Simulation summary

AlB2-type HfB2 in P6/mmm, #191 / HISS / DOS within ~0.2 eV of E_F: 0.075 states/eV per atom
WRuIr2 in P4/mmm, #123, in the WRuNi2 lattice / vdW-DF-cx / DOS within ~0.2 eV of E_F: 0.443 states/eV per atom / average Fermi velocity: 6.253 10⁵ m/s
IrAl in P3m1, #156 / rSCAN / DOS within ~0.2 eV of E_F: 0.532 states/eV per atom
SnGe in R-3m / HSE / DOS within ~0.2 eV of E_F: 0.105 states/eV per atom
Y2IrSi in Amm2, #38 / GGA-PBEsol / DOS within ~0.2 eV of E_F: 0.682 states/eV per atom / average Fermi velocity: 3.115 10⁵ m/s / arithmetic mean of the Voigt and Reuss shear moduli: 33.24 GPa / polycrystalline Young's modulus (Hill): 89.93 GPa / direction-averaged ω_p: 2.987 eV / product of resistivity and electron mean free path, averaged over directions: 21.72 10⁻¹⁶ Ω m²
Cu5Al3 in Cmmm, #65 / LDA / DOS within ~0.2 eV of E_F: 0.172 states/eV per atom
Mg2Hf4CN in P-3m1 / mBEEF / DOS within ~0.2 eV of E_F: 0.500 states/eV per atom
Ca2Sn3Al in Cm, on the lattice of Ca2Ga3Al / GGA-PBEsol / DOS within ~0.2 eV of E_F: 0.436 states/eV per atom
V5Pt in Cmmm, #65 / PBEsol+SOC / DOS within ~0.2 eV of E_F: 0.852 states/eV per atom
HfMoC in P31m, #157 / WC / DOS within ~0.2 eV of E_F: 0.595 states/eV per atom
layered LiMoO2 in R-3m, #166, under 2 GPa pressure / vdW-DF3-opt1 / DOS within ~0.2 eV of E_F: 0.243 states/eV per atom / average Fermi velocity: 6.566 10⁵ m/s
Sc2MnNi2Sn in P-3m1, #164 / GGA-PBEsol / DOS within ~0.2 eV of E_F: 1.110 states/eV per atom / DOS spin polarization near E_F: -57.59 % / arithmetic mean of the Voigt and Reuss shear moduli: 37.32 GPa / polycrystalline Young's modulus (Hill): 97.64 GPa / elastic constant C11: 120.9 GPa / elastic constant C12: 73.40 GPa
SrPb2SnO in P4/mmm, on the lattice of Ba2SrSnO / GGA-PBEsol (remark: doubtful) / DOS within ~0.2 eV of E_F: 0.274 states/eV per atom
AuNi in Pm-3m, #221 / GGA-PBEsol / DOS within ~0.2 eV of E_F: 1.284 states/eV per atom / average Fermi velocity: 2.679 10⁵ m/s
LaNiO3 in Imma, +2.25% shear strain between [010] and [001] / r²SCAN / DOS within ~0.2 eV of E_F: 0.289 states/eV per atom / E_strain: 1.628 meV per atom / shearing stress (τ): 2.084 GPa
PbSn in R-3m, #166, [1-100] axis strained uniaxially by -2% / r²SCAN / DOS within ~0.2 eV of E_F: 0.161 states/eV per atom / E_strain: 1.938 meV per atom / uniaxial normal stress (compression negative): -0.815 GPa